First-principles data

Q: What does r2SCAN+rVV10 give for a top In atom (originally bonded to 5 O) carrying 2 Me2amd (the surface has 2 H on its O atoms; Me2amd = N,N'-dimethylacetamidinate) on clean (111) surface of bixbyite In2O3 (lateral cell area of 1.78 nm²) (remark: a state may be metastable)?
A: The Bader charge of the In atom is 1.92 e, the total Bader charge on the ligands is -1.18 e, the distance the In atom is displaced outwards is 0.91 Å, the shortest bond length between the In atom and the surface is 2.14 Å and the number of remaining In–surface bonds is 3.

Q: What does r2SCAN+rVV10 give for In on B's site in h-BN in P63/mmc?
A: The net atomic charge of In from Bader analysis, defect charge state +1 is 1.71 e, the net atomic charge of In from Bader analysis, defect charge state 0 is 1.68 e, the net atomic charge of In from Bader analysis, defect charge state -1 is 1.18 e and the net atomic charge of In from Bader analysis, defect charge state -2 is 0.85 e.

Q: What does r2SCAN give for In replacing Te in paratellurite (tellurium(IV) oxide)?
A: The net atomic charge of In from Bader analysis, defect charge state -1 is 2.01 e and the net atomic charge of In from Bader analysis, defect charge state -3 is 2.03 e.

Q: What does r2SCAN+rVV10 give for In replacing Mo in 2H-molybdenum(IV) selenide (remark: this charge state isn't settled)?
A: The net atomic charge of In from Bader analysis, defect charge state 0 is 1.17 e and the net atomic charge of In from Bader analysis, defect charge state -1 is 1.18 e.